Simulation summary

| crystal | space group | functional | calculated minimum vertical gap between the valence and conduction bands [eV] |
|---|---|---|---|
| LiNiFeF5 | C2/c | r²SCAN+U | 3.02 |